DFT results

formula	symmetry	functional	remark	result	measured
Mg3Mn4O8	R-3m	r2SCAN+U	-	calculated density 4.41 g/cm^3; decomposition energy (negative if stable) 45 meV per atom	-
ZnBe3Se4	P-43m	hybrid DFT (HSE06)	-	computed electronic band gap 3.54 eV	-
NaLi(BF4)2	P-4n2	r2SCAN0	-	formation energy from the elements -3.27 eV/atom	-
RaTe	Fm-3m	DFT (r2SCAN)	-	calculated density 6.13 g/cm^3; decomposition energy (negative if stable) -299 meV per atom; cohesive energy E_c 3.87 eV/atom	-
MnCr5O16	P21/c	DFT (r2SCAN)	the magnetic order is undecided	largest local moment 2.40 μ_B; saturation magnetization 0.04 T; magnetic energy difference ΔE = E_other − E_FM (lowest-energy other order) -14 meV per magnetic atom	-
ReNi2	P63/mmc	DFT (r2SCAN)	-	bulk elastic modulus 306 GPa	-
Na2PdH3	Pmmm	r2SCANh	-	mean atomic volume 14.5 Å^3/atom	-
Rb2SnAs2	Ibam	DFT (PBE)	-	net magnetic moment μ 0.00 Bohr magnetons per atom	-
Na4BeP2	R-3m	DFT (r2SCAN)	-	mean atomic volume 23.3 Å^3/atom	-
LiReO4	R-3m	DFT (PBE)	-	formation energy from the elements -1.92 eV/atom	LiReO4 (phase not stated): formation enthalpy -253.4 kcal/mol (298 K)
CaFeO(PO4)	C2/c	hybrid DFT (HSE06)	-	formation energy from the elements -2.51 eV/atom	-
Ta2WCu2Si2	I4/mmm	DFT (PBE)	-	formation energy from the elements -0.28 eV/atom	-
ScCrB4	Cmmm	DFT (PBE)	-	mean atomic volume 9.0 Å^3/atom	-
LaHSe	P-6m2	diffusion Monte Carlo on cohesion (with LDA's fixed nodes, against r2SCAN)	-	DMC correction to the cohesive energy 0.23 eV/atom	-
YRu2As2	I4/mmm	DFT (r2SCAN)	-	mean atomic volume 17.5 Å^3/atom	-
RbTaO3	Amm2	r2SCANh	-	computed electronic band gap 3.66 eV	-
Bi2Ge2Se5	P-3m1	hybrid DFT (HSE06)	-	computed lowest direct bandgap 0.79 eV	-
Y2Te3	Fddd	r2SCAN+rVV10	-	mean atomic volume 34.6 Å^3/atom	-
Si3B4O12	R3	DFT (r2SCAN)	-	net magnetic moment μ 0.00 Bohr magnetons per atom	-
double perovskite Ba2CaTeO6	-	hybrid DFT (HSE06)	-	mean atomic volume 14.8 Å^3/atom	-
Ho2MgO4	C2/m	DFT (r2SCAN)	4f moments left out	net magnetic moment μ 0.00 Bohr magnetons per atom	-
LiFeW3Cl12	P312	r2SCAN+U+rVV10	-	formation energy from the elements -1.23 eV/atom	-
Na2MnOsO6	P21/c	DFT (r2SCAN)	-	formation energy from the elements -1.65 eV/atom	-
RbCu2F5	Pmc21	DFT (r2SCAN)	-	largest local moment 0.72 μ_B; saturation magnetization 0.00 T; magnetic energy difference ΔE = E_other − E_FM (lowest-energy other order) -75 meV per magnetic atom	-